{"formula": "Co-B-Hf metallic glass (16 at.% B and 7 at.% Hf, balance Co)", "xc": "r2SCAN meta-GGA", "remark": "a learned potential made the glass", "mass per unit volume [g/cm^3]": 9.307, "mean coordination number (MCN)": 12.195, "average bond length [Å]": 2.471, "E_form [eV atom⁻¹]": -0.023}
{"formula": "Ni-Al-Si metallic glass (28 at.% Al and 12 at.% Si, balance Ni)", "xc": "r2SCAN meta-GGA", "remark": "a learned potential made the glass", "mass per unit volume [g/cm^3]": 6.606, "mean coordination number (MCN)": 12.087, "average bond length [Å]": 2.532, "E_form [eV atom⁻¹]": -0.452}
{"formula": "amorphous indium tin germanium zinc oxide (In0.35Sn0.27Ge0.23Zn0.15O1.675)", "xc": "r2SCAN+rVV10", "remark": "a learned potential made the glass", "mass per unit volume [g/cm^3]": 6.074, "elastic modulus (E) [GPa]": 104.541, "mean number of nearest neighbours around a cation": 5.260, "average bond length [Å]": 2.042, "E_form [eV atom⁻¹]": -1.741}
{"formula": "amorphous Nb48Hf30Ta14Ti8 oxide", "xc": "r2SCAN+rVV10", "remark": "a learned potential made the glass", "volumetric mass density [g/cm^3]": 5.94}